Calculated properties

Task: estimate the r²SCAN result for the rhombohedral Al7CrO12 (3-2-12) surface (space group R-3).
Answer: surface energy 2.05 J/m2

Task: estimate the r2SCAN+D4 result for triclinic Ag8C31N24S (space group P1).
Answer: volume 15.1 Å³/atom